Computed values

Formula  Space group  System  Method  Remark  Result
LiYB4H16  P-42m, no. 111  neutral F at an interstitial site, 44-atom cell, from the pure elements  rMS-RPBEl  doubtful: it includes the strain energy of another functional's geometry  E_form 0.14 eV
W3B  Cmcm, no. 63  neutral B monovacancy, 24-atom cell, B-rich  DFT (PBEsol)  -  E_form 2.64 eV
MgYSc4Se8  R3m, no. 160  S-on-Se substitution (next to 1 Mg and 3 Sc), 1 in 16  r²SCAN+SOC  doubtful: it includes the strain energy of another functional's geometry  substitutional energy -0.34 eV
U3Au3Sn4  I-43d, no. 220  neutral Sn monovacancy, 40-atom cell, from the pure elements  MACE-MPA-0 (machine-learned potential)  not the ground state  E_form 1.71 eV
ScRhPtIn  I-4m2, no. 119  -  r²SCAN+D3(BJ)-ATM  doubtful: it includes the strain energy of another functional's geometry  formation energy -1.00 eV atom⁻¹
Fe13Ga3  Amm2, no. 38  Zn-on-Ga substitution (next to 12 Fe and 2 Ga), 1 in 6  r2SCAN meta-GGA  -  substitutional energy 0.41 eV
W2TiSiC4(11-20) slab  P3m1, no. 156  6.4 Å film  optPBE-vdW  doubtful: the cells may differ in a second way, such as a distortion that only some of them made, so their differences needn't come from the stated change  density of electronic states g(E) within roughly 0.2 eV on either side of the Fermi level 0.307 states/eV per atom
Ba2SrNb2O8  R-3m, no. 166  -  SevenNet-l3i5+D3(BJ) (machine-learned potential)  -  C44 4.09 GPa; ω_max(Γ) of the simulation cell 861.1 cm^-1; polycrystalline Poisson's ratio ν (Hill average) 0.409